Computed values

| crystal | space group | case | theory | result |
|---|---|---|---|---|
| SrGe2O5 | #64 | - | DFT-r2SCAN | high-frequency edge of the phonon DOS 897 1/cm; first moment of the normalized phonon density of states 386 1/cm; ΘD from the first moment of the phonon DOS 740 K; width of the widest forbidden frequency range between phonon bands 7 1/cm; phonon zero-point energy EZP 71.7 meV per atom; isochoric specific heat capacity (298 K) 0.469 kJ/(kg K) |
| Mg3Ta2O8 | #15 | evaluated at temperature T = 300 K | DFT-r2SCAN | phononic part of the thermal conductivity 5.3 W/(m K); κL (isotopically pure) 5.3 W/(m K); lattice thermal conductivity of a polycrystal with 100 nm grains 3.4 W/(m K); thermal diffusivity of the lattice 2.1 mm²/s; volumetric specific heat at constant volume 2.47 MJ/(m³ K); anharmonic phonon linewidth as a percentage of phonon frequency (weighted by heat capacity) 1.9 |